First-principles data

formula	method	remark	result
film of PtTi on a-Al<sub>2</sub>O<sub>3</sub>	r2SCAN	a learned potential made the glass	vacuum work function of the electrode cleaved from the insulator 3.65 eV; work of separation W<sub>sep</sub> without relaxation 2.59 J/m2
monolayer WSe2 on 1T-TaSe2	r2SCAN+rVV10	-	ideal work of separation (unrelaxed) 0.301 J/m2; sheet-to-surface distance 3.43 Å; contact work function 4.84 eV
cubic TiRu(110)/hexagonal MoTe<sub>2</sub>(0001) stack	r2SCAN+rVV10	-	d<sub>min</sub> (film–substrate) 2.58 Å; dipole potential step across the interface 0.324 eV
AlP0.75Sb0.25/In0.3125Ga0.6875P on In0.3125Ga0.6875P(001)	HSE06 + spin-orbit coupling	-	band offset CBM(In<sub>0.3125</sub>Ga<sub>0.6875</sub>P) − CBM(AlP<sub>0.75</sub>Sb<sub>0.25</sub>) 0.474 eV; band offset VBM(AlP<sub>0.75</sub>Sb<sub>0.25</sub>) − VBM(In<sub>0.3125</sub>Ga<sub>0.6875</sub>P) 0.223 eV; calculated bandgap of AlP<sub>0.75</sub>Sb<sub>0.25</sub> 1.44 eV; calculated bandgap of In<sub>0.3125</sub>Ga<sub>0.6875</sub>P 2.14 eV
rhombohedral Ba<sub>3</sub>W<sub>2</sub>O<sub>9</sub>(01-12)/cubic InAs(110) stack	r2SCAN+rVV10	-	work of separation W<sub>sep</sub> 0.540 J/m2; d<sub>min</sub> (film–substrate) 2.24 Å; dipole potential step across the interface -1.09 eV
Cmcm BaPd(010) on P-4m2 Ga2AsP(112) [zincblende (110)]	r2SCAN+rVV10 with HSE06 band edges	this method failed a lab check: a barrier's change between two metals on one substrate	electron Schottky barrier 0.709 eV; hole Schottky barrier 1.05 eV
γ-Sr<sub>2</sub>GeSe<sub>4</sub>(100)/anosovite-type Ta<sub>3</sub>N<sub>5</sub>(001) stack, coincidence cell 2	r2SCAN+rVV10	-	work of separation W<sub>sep</sub> 0.909 J/m2; d<sub>min</sub> (film–substrate) 2.60 Å; dipole potential step across the interface -0.643 eV
orthorhombic Na<sub>2</sub>PtO<sub>2</sub>(001)/orthorhombic YCrO<sub>3</sub>(001) heterointerface	r2SCAN+rVV10 with HSE06 band edges	-	band offset VBM(Na<sub>2</sub>PtO<sub>2</sub>) − VBM(YCrO<sub>3</sub>) 0.308 eV; band offset CBM(Na<sub>2</sub>PtO<sub>2</sub>) − CBM(YCrO<sub>3</sub>) -0.937 eV
Fm-3m Al(100) on Fm-3m Rb2S(111), fit 2	r2SCAN+rVV10	this method failed a lab check: work of separation	work of separation W<sub>sep</sub> 0.258 J/m2
cubic CoSi<sub>2</sub>(111)/α-W(111) stack	r2SCAN+rVV10	-	work of separation W<sub>sep</sub> 4.17 J/m2; d<sub>min</sub> (film–substrate) 2.33 Å; contact potential difference Φ(CoSi<sub>2</sub>) − Φ(W) 0.879 eV
rhombohedral Ni<sub>3</sub>S<sub>2</sub>(10-11)/anti-K2NiF4-type Ca<sub>4</sub>P<sub>2</sub>O(001) stack	r2SCAN+rVV10	this method failed a lab check: work of separation	work of separation W<sub>sep</sub> 1.30 J/m2
tetragonal Ba<sub>2</sub>OTe(001)/orthorhombic AlInN<sub>2</sub>(100) [wurtzite (11-20)] stack	r2SCAN+rVV10	-	work of separation W<sub>sep</sub> 0.625 J/m2; d<sub>min</sub> (film–substrate) 2.80 Å; dipole potential step across the interface -1.13 eV
hexagonal BN(0001)/rhombohedral GeTe(11-20) stack	r2SCAN+rVV10	-	work of separation W<sub>sep</sub> 0.290 J/m2; d<sub>min</sub> (film–substrate) 3.57 Å; dipole potential step across the interface -0.250 eV
F-43m GaN(110) on F-43m SiC(110)	r2SCAN+rVV10	-	work of separation W<sub>sep</sub> 6.00 J/m2; d<sub>min</sub> (film–substrate) 1.79 Å; dipole potential step across the interface -0.968 eV
rock salt-type KCl(001)–Co(0001) interface	r2SCAN+rVV10	-	separation between the metal and substrate slabs 2.78 Å
body-centered cubic Na(110)/tetragonal Ni<sub>3</sub>P(100) stack, coincidence cell 3	r2SCAN+rVV10	-	work of separation W<sub>sep</sub> 1.57 J/m2; d<sub>min</sub> (film–substrate) 2.76 Å; contact potential difference Φ(Na) − Φ(Ni<sub>3</sub>P) -1.88 eV
P4/nmm WO3(001) on I41/a CaZnF4(001)	r2SCAN+rVV10	-	work of separation W<sub>sep</sub> 0.455 J/m2; d<sub>min</sub> (film–substrate) 2.45 Å; dipole potential step across the interface -0.668 eV
hexagonal Mg(10-11)/tetragonal FeNi(001) stack, coincidence cell 4	r2SCAN+rVV10	-	work of separation W<sub>sep</sub> 2.84 J/m2; d<sub>min</sub> (film–substrate) 2.47 Å; contact potential difference Φ(Mg) − Φ(FeNi) -0.650 eV
Pm-3m VRh3(100) on Ima2 Ba2In2O5(100)	r2SCAN+rVV10	this method failed a lab check: work of separation	work of separation W<sub>sep</sub> 2.63 J/m2
face-centered cubic Rh(111)/hexagonal CdS(10-10) stack	r2SCAN+rVV10	-	d<sub>min</sub> (film–substrate) 2.32 Å; dipole potential step across the interface 0.327 eV
monoclinic TiS<sub>3</sub>(001) with a cubic FeCo(110) overlayer	r2SCAN+rVV10 with HSE06 band edges	this method failed a lab check: a barrier's change between two metals on one substrate	electron Schottky barrier 0.279 eV; hole Schottky barrier 0.807 eV
hexagonal MgTe(10-10)/tetragonal BaHI(001) stack	r2SCAN+rVV10	-	work of separation W<sub>sep</sub> 0.241 J/m2; d<sub>min</sub> (film–substrate) 3.20 Å; dipole potential step across the interface 0.239 eV
trirutile-type Bi<sub>2</sub>MgO<sub>6</sub>(110) with an α-Al(110) overlayer	r2SCAN+rVV10 with HSE06 band edges	this method failed a lab check: a barrier's change between two metals on one substrate	electron Schottky barrier -0.879 eV; hole Schottky barrier 1.95 eV
tetragonal Sn(110)/orthorhombic Ag<sub>3</sub>Sn(001) stack, coincidence cell 4	r2SCAN+rVV10	-	work of separation W<sub>sep</sub> 1.18 J/m2; d<sub>min</sub> (film–substrate) 2.75 Å; contact potential difference Φ(Sn) − Φ(Ag<sub>3</sub>Sn) 0.0867 eV